## ThSi2-type BaGe2 (I41/amd)
rMS-RPBEl results
formation energy from the elements: -0.52 eV atom⁻¹

## Al3BP3Sb (Amm2)
OFR2 results
formation energy from the elements: -0.36 eV atom⁻¹

## PbSiC3 (R3m)
rev-vdW-DF2 results
formation energy from the elements: 1.13 eV atom⁻¹

## WTa3S7Te (Pm)
r2SCAN+rVV10 results
formation energy from the elements: -1.07 eV atom⁻¹

## ordered Sc2Se1.5Te1.5 (R-3m)
SevenNet-0 (machine-learned potential) results
remark: doubtful: it includes the strain energy of another functional's geometry
formation energy from the elements: -1.46 eV atom⁻¹

## Hg2Cd3Se4Te (Imm2)
SOGGA11 results
formation energy from the elements: -0.46 eV atom⁻¹

## CaAuBi (P63/mmc)
r2SCAN+SOC results
formation energy from the elements: -0.70 eV atom⁻¹

## Pt3Ni2 (P-1), FM ordering
DFT-LDA results
remark: doubtful: it includes the strain energy of another functional's geometry
formation energy from the elements: -0.01 eV atom⁻¹

## AuNiS2 (P63/mmc)
r2SCAN meta-GGA results
formation energy from the elements: -0.32 eV atom⁻¹

## Ru3Ir2Cu2 (R-3m)
DFT-LDA results
remark: doubtful: it includes the strain energy of another functional's geometry
formation energy from the elements: 0.16 eV atom⁻¹

## Nb3Rh (Cmcm)
r2SCAN+SOC results
formation energy from the elements: -0.24 eV atom⁻¹

## Ti2Cr (I4/mmm)
DFT (PBEsol) results
formation energy from the elements: 0.05 eV atom⁻¹

## Cu2MnSiSSe3 (Cm)
TPSS results
remark: doubtful: it includes the strain energy of another functional's geometry
formation energy from the elements: -0.34 eV atom⁻¹

## CsRbPtC2 (P3m1)
DFT (PBEsol) results
formation energy from the elements: -0.03 eV atom⁻¹

## MnRu5Ga4 (P4/mmm)
r2SCAN meta-GGA results
formation energy from the elements: -0.31 eV atom⁻¹

## Co3Pt2Pd2Ni (P-4m2)
AM05 results
remark: doubtful: it includes the strain energy of another functional's geometry
formation energy from the elements: 0.02 eV atom⁻¹

## Sn3S4Te2 (P-3m1)
TPSS results
remark: doubtful: it includes the strain energy of another functional's geometry
formation energy from the elements: -0.25 eV atom⁻¹

## PbSn2HgS4 (P2/m)
PET-OMAD-S (machine-learned potential) results
formation energy from the elements: -0.39 eV atom⁻¹

## Sc2MnRuCo4C2 (I4/mmm)
DFT (PBEsol) results
formation energy from the elements: -0.32 eV atom⁻¹

## Ag3AsS4 (I-42m)
DFT (PBEsol) results
formation energy from the elements: -0.08 eV atom⁻¹

## SnPb2Si13 (P-42m)
SG4 results
formation energy from the elements: 0.20 eV atom⁻¹

## RhCo7 (Fm-3m)
WC results
formation energy from the elements: 0.05 eV atom⁻¹

## stibnite Sb2S3 (Pnma)
rev-vdW-DF2 results
formation energy from the elements: -0.39 eV atom⁻¹
measured: formation enthalpy -36 kcal/mol (298 K)

## Sr2HfSnO6 (C2/m)
MACE-MPA-0 (machine-learned potential) results
formation energy from the elements: -2.98 eV atom⁻¹

## CaZnAsI (R-3m)
r2SCAN+D4 results
remark: doubtful: it includes the strain energy of another functional's geometry
formation energy from the elements: -1.26 eV atom⁻¹

## TiNbMn4 (F-43m)
RPA@PBEsol results
remark: doubtful: it includes the strain energy of another functional's geometry
formation energy from the elements: -0.23 eV atom⁻¹

## BaCa2Sn4 (Immm)
DFT (PBEsol) results
formation energy from the elements: -0.65 eV atom⁻¹

## C7H3F2P (P21/m)
r2SCAN+D3(BJ) results
formation energy from the elements: -0.17 eV atom⁻¹

## C10H8As3O6Ta (C2)
r2SCAN+D3(BJ) results
formation energy from the elements: -0.25 eV atom⁻¹

## Li2SnGeO4 (Cm)
DFT (PBEsol) results
formation energy from the elements: -1.82 eV atom⁻¹

## MgScNO (Pbcm)
r2SCAN meta-GGA results
formation energy from the elements: -2.49 eV atom⁻¹

## Y3Ni2Ag3 (P-62m)
r2SCAN meta-GGA results
formation energy from the elements: -0.35 eV atom⁻¹